| crystal | case | theory | remark | normalized kinetic energy distribution (KED) weight in the mode for a neighboring N atom 1.79 Å away from the defect's Si | squared amplitude of the normalised mass-weighted eigenvector on a nearby N atom (highest value among 4 such atoms) | fraction of the mode's kinetic energy on an N atom 1.78 Å from the defect's Si (larger fraction of 2 such atoms) | squared amplitude of the normalised mass-weighted eigenvector on a nearby N atom (2nd largest value among 4 such atoms) | fractional contribution to the mode's kinetic energy from the smaller contributor of 2 nitrogen atoms 1.78 Å from the defect's silicon | mode kinetic energy fraction on the 3rd-largest contributor of 4 nearby N atoms |
|---|---|---|---|---|---|---|---|---|---|
| gallium nitride | complex formed by Cd replacing Ga and Si replacing Ga (CdGa–SiGa), charge 0, C1 symmetry, local vibrational mode: the 6th highest of 10 found about its light atoms, mostly of atoms other than the defect's Si, in a phonon gap | r²SCAN | the defect has a further local mode, which wasn't calculated | 0.18 | 0.16 | 0.12 | 0.09 | 0.08 | 0.08 |